Simulation summary

* MgBe2Se3 (space group Cmc2_1, No. 36): HSEsol calculated smallest valence-to-conduction band separation at the same k-point 4.34 eV, density 3.99 g/cm³, signed distance to the hull of all other phases (positive above) 39 meV per atom
* LuNiSi2 (space group Cmcm, No. 63): r2SCAN meta-GGA r.m.s. velocity on the Fermi surface 6.62 10⁵ m/s, a-axis plasma energy ħω_p 5.22 eV, ħω_p,b 4.01 eV, plasma energy along the c direction 5.28 eV
* SbSiTe3 (space group R-3, No. 148): r2SCAN+D4 density 5.40 g/cm³, signed distance to the hull of all other phases (positive above) -22 meV per atom
* LiLuSe2 (space group R-3m): r2SCAN meta-GGA V/N 22 Å³ per atom
* LaZrIr (space group P4/nmm): r2SCAN+D4 compression modulus 101 GPa
* Sr2BeSi2O7 (space group P-421m): r2SCAN meta-GGA hydrostatic piezoelectric charge coefficient 0.0 pC/N, largest shear component of the piezoelectric tensor d_ij 6.9 pC/N, maximum thickness-shear mode (TSM) coupling k² 3.8 %
* CrO(PO4) (space group Pnma, No. 62): r2SCAN+rVV10 density 3.36 g/cm³, signed distance to the hull of all other phases (positive above) 11 meV per atom, cohesive energy E_c 5.21 eV/atom
* Mg3BiSb (space group P3m1, No. 156): r2SCAN+rVV10 (remark: without LO-TO splitting) top zone-centre optical mode 249 1/cm
* ordered BeSe0.5S0.5 (space group P-4m2, No. 115): r2SCAN meta-GGA density 3.40 g/cm³, signed distance to the hull of all other phases (positive above) 16 meV per atom, cohesive energy E_c 4.33 eV/atom
* Pm5Ag3 (space group I4/mcm): r2SCAN meta-GGA compression modulus 48 GPa
* SrZnGe (space group P-6m2), (0001) surface: r2SCAN meta-GGA specific surface energy 1.0 J m⁻²
* CuBe2GaTe4 (space group I-42m, No. 121): r2SCAN+rVV10 shear modulus G 34 GPa, E 86 GPa
* Ti5VC3 (space group C2/m, No. 12): r2SCAN meta-GGA ω_p,mid/ω_p,max (principal values) 0.88, fraction of incident solar radiation absorbed by a flat surface 50 %, visible light transmittance of a film 10 nm thick 27 %, LSPR quality factor −ε′/ε″ (λ = 633 nm) 0.00, R at 633 nm 46 %, variation of reflectance R with polarisation at 633 nm 12 points
* ordered MgSe0.75S0.25 (space group P-43m, No. 215): r2SCAN+rVV10 density 3.04 g/cm³, signed distance to the hull of all other phases (positive above) 34 meV per atom, cohesive energy E_c 3.80 eV/atom
* Li2NiMn(PO4)2 (space group Pmc2_1, No. 26): r2SCAN+U shear modulus G 55 GPa, E 139 GPa
* La2AlVO6 (space group P2_1/c, No. 14): r2SCAN+U maximum on-site magnetic moment 1.48 μ_B, μ_0M_s 0.00 T, energetic preference for ferromagnetism over the lowest-lying alternative ordering -5 meV per magnetic atom
* (10-17)-oriented LiLaTe2 surface (space group R-3m, No. 166): r2SCAN meta-GGA specific surface energy 0.3 J m⁻²
* (0 2 1)-oriented ZrSi2-type hafnium disilicide surface: r2SCAN meta-GGA work function Φ 4.8 eV [measured: HfSi2 (Cmcm): work function = 4.51 eV (298 K)]
* chalcopyrite zinc silicon arsenide (space group I-42d, No. 122), temperature: 300, grain: 20, mass of: Zn, mass: 9.0: Boltzmann equation in the hybrid HSE06, with Zn's mass set to 9 off-diagonal share of the phonon thermal conductivity at 300 K in an HSE06 BTE calculation with the mass of one atomic species changed 0.42 %, four-phonon scattering fraction for heat-carrying phonons at 300 K (BTE, HSE06, one element's mass changed) 17.5 %, MFP above which phonons carry half of the heat at 300 K (HSE06 Boltzmann transport, mass of one element altered) 277.5 nm, HSE06 phonon BTE thermal conductivity in the a direction at 300 K with a modified mass for one atomic species 57.64 W/(m·K), b-axis lattice thermal conductivity κ_lat at 300 K with mass substitution on one element (HSE06, phonon BTE) 57.64 W/(m·K), HSE06 phonon thermal conductivity in the c direction at 300 K from the Boltzmann transport equation with the mass of one atomic species changed 64.65 W/(m·K)
* D019 MgCd3 (space group P63/mmc): linear response in PBEsol electron-phonon coupling constant λ 0.37 [measured: electron–phonon coupling constant = 0.33 (ordered hcp, approximate, from point-contact EPI function, point-contact spectroscopy)]
* fingerite (Cu11V6O26), temperature: 300: Boltzmann equation in PET-OMat, on a structure that the potential relaxed and DFT didn't phonon ⟨Γ/ω⟩ at 300 K (MLIP, BTE) 4.81 %, wave-like tunneling fraction of κ_L at 300 K from the Boltzmann transport equation with a machine learning potential 39.73 %, τ_4ph⁻¹/τ_tot⁻¹ for heat-carrying phonons at T = 300 K (machine-learned potential, Boltzmann equation) 19.5 %, phonon mean free path at 50% cumulative lattice thermal conductivity at 300 K (BTE, machine-learning potential) 13.7 nm
* NaMo6Se8 (space group R-3), (11-20) surface: r2SCAN meta-GGA specific surface energy 0.4 J m⁻²
* L21 ScCu2In: DFT (PBEsol) compression modulus 112 GPa
* (1 0 0)-oriented MoCr2 surface (space group Fd-3m, No. 227), nonmagnetic calculation: r2SCAN+rVV10 specific surface energy 3.7 J m⁻²